{"formula": "product complex of the vapor-phase ligand redistribution WO2Cl2 + AlI3 → WO2ClI + AlClI2", "case": "2S+1 = 1", "xc": "ωB97X-D3(BJ)", "W-Cl bond length (bond that breaks during the reaction) [Å]": 2.76, "MBO(W–Cl) for the bond broken during the reaction": 0.36, "Al-I bond length (bond that breaks during the reaction) [Å]": 4.29, "MBO(Al–I) for the bond broken during the reaction": 0.00, "W–I distance (bond formed in the reaction) [Å]": 2.56, "W–I Mayer BO (bond made in the reaction)": 1.31}
{"formula": "gas-phase reaction WCl5 + HOSiH2OSiH2OH → W(OSiH2OSiH2OH)Cl4 + HCl", "case": "second reactant: a molecular model of a pair of neighbouring silanols; surface modeled: silica", "xc": "ωB97X-D3(BJ)", "reacting W-Cl bond length in reactant 1 [Å]": 2.30, "BO_Mayer(W–Cl) of the reacting bond in reactant 1": 1.10, "first reactant's Hirshfeld charge on tungsten [e]": 0.51, "H-O distance (shorter reacting bond in the second reactant) [Å]": 0.96, "H-O Mayer bond order (shorter reacting bond in the second reactant)": 0.94, "H-O distance (longer reacting bond in the second reactant) [Å]": 0.97}
{"formula": "vapor-phase conversion of WOCl4 and AlI3 into WOCl3I and AlClI2 by exchange of ligands", "xc": "ωB97X-D3(BJ)", "reacting W-Cl bond length in reactant 1 [Å]": 2.28, "BO_Mayer(W–Cl) of the reacting bond in reactant 1": 1.10, "first reactant's Hirshfeld charge on tungsten [e]": 0.69, "Al–I interatomic distance for the bond undergoing reaction in the second reactant [Å]": 2.43, "Mayer bond order of the reacting Al-I bond in the second reactant": 1.29, "Hirshfeld charge on Al in the second reactant [e]": 0.35}
{"formula": "reactant complex (RC) of the protolysis WO2Cl2(g) + N2H4(g) → WO2(NH2NH)Cl(g) + HCl(g)", "case": "2S+1 = 1", "xc": "ωB97X-D3(BJ)", "W-Cl bond length (bond that breaks during the reaction) [Å]": 2.35, "MBO(W–Cl) for the bond broken during the reaction": 0.92, "H-N bond length (bond that breaks during the reaction) [Å]": 1.02, "MBO(H–N) for the bond broken during the reaction": 0.95, "W–N distance (bond formed in the reaction) [Å]": 2.25, "W–N Mayer BO (bond made in the reaction)": 0.53}
{"formula": "association complex formed by WCl6 and AlI3 in the gas phase before they exchange ligands to yield WCl5I and AlClI2", "case": "2S+1 = 1", "xc": "ωB97X-D3(BJ)", "W-Cl bond length (bond that breaks during the reaction) [Å]": 2.48, "MBO(W–Cl) for the bond broken during the reaction": 0.65, "Al-I bond length (bond that breaks during the reaction) [Å]": 2.47, "MBO(Al–I) for the bond broken during the reaction": 1.13, "W–I distance (bond formed in the reaction) [Å]": 4.65, "W–I Mayer BO (bond made in the reaction)": 0.04}
{"formula": "WCl6 + Si2H6 → WHCl5 + SiH3SiH2Cl TS (ligand exchange, gas phase)", "case": "via the spin-singlet route", "xc": "ωB97X-D3(BJ)", "breaking tungsten–chlorine bond distance [Å]": 2.50, "MBO of the breaking W–Cl bond": 0.73, "breaking silicon–hydrogen bond distance [Å]": 1.59, "MBO of the breaking Si–H bond": 0.43, "distance between the W and H atoms of the bond being made [Å]": 1.78, "Mayer bond order between the bond-forming W and H atoms": 0.43}
{"formula": "prereaction complex for the insertion WOCl4(g) + SiCl2(g) → WO(SiCl3)Cl3(g)", "case": "2S+1 = 1", "xc": "ωB97X-D3(BJ)", "W-Cl bond length (bond that breaks during the reaction) [Å]": 2.43, "MBO(W–Cl) for the bond broken during the reaction": 0.68, "W–Si distance (bond formed in the reaction) [Å]": 3.56, "W–Si Mayer BO (bond made in the reaction)": 0.00, "Si–Cl distance (bond formed in the reaction) [Å]": 2.45, "Si–Cl Mayer BO (bond made in the reaction)": 0.51}
{"formula": "WCl5···Si(O)(OSiH3)2 pre-reactive complex leading to W(OSiCl(OSiH3)2)Cl4 in the gas phase", "case": "doublet; second reactant: a molecular model of a silanone, which is an Si=O; surface modeled: silica", "xc": "ωB97X-D3(BJ)", "W-Cl bond length (bond that breaks during the reaction) [Å]": 2.49, "MBO(W–Cl) for the bond broken during the reaction": 0.61, "W–O distance (bond formed in the reaction) [Å]": 3.80, "W–O Mayer BO (bond made in the reaction)": 0.00, "Si–Cl distance (bond formed in the reaction) [Å]": 2.27, "Si–Cl Mayer BO (bond made in the reaction)": 0.61}
{"formula": "WCl6 + SiH2Cl2 → WHCl5 + SiHCl3 TS (ligand exchange, gas phase)", "case": "via the spin-singlet route", "xc": "ωB97X-D3(BJ)", "breaking tungsten–chlorine bond distance [Å]": 2.45, "MBO of the breaking W–Cl bond": 0.79, "breaking silicon–hydrogen bond distance [Å]": 1.55, "MBO of the breaking Si–H bond": 0.54, "distance between the W and H atoms of the bond being made [Å]": 1.85, "Mayer bond order between the bond-forming W and H atoms": 0.35}
{"formula": "gaseous WCl(NH2)⁻", "case": "quartet, anion of: amidochlorotungsten", "xc": "ωB97X-D3(BJ)", "distance between W and Cl [Å]": 2.383, "distance between W and N [Å]": 1.974, "θ(Cl–W–N) [deg]": 180}
{"formula": "the gas-phase insertion WOCl4 + SiF2 → WO(SiClF2)Cl3", "xc": "ωB97X-D3(BJ)", "reacting W-Cl bond length in reactant 1 [Å]": 2.28, "BO_Mayer(W–Cl) of the reacting bond in reactant 1": 1.10, "first reactant's Hirshfeld charge on tungsten [e]": 0.69}
{"formula": "the transition state of the gas-phase ligand exchange WCl6 + AlH3 → WHCl5 + AlH2Cl", "case": "singlet path", "xc": "ωB97X-D3(BJ)", "breaking tungsten–chlorine bond distance [Å]": 2.44, "MBO of the breaking W–Cl bond": 0.72, "breaking aluminum–hydrogen bond distance [Å]": 1.59, "MBO of the breaking Al–H bond": 0.83, "distance between the W and H atoms of the bond being made [Å]": 3.08, "Mayer bond order between the bond-forming W and H atoms": 0.13}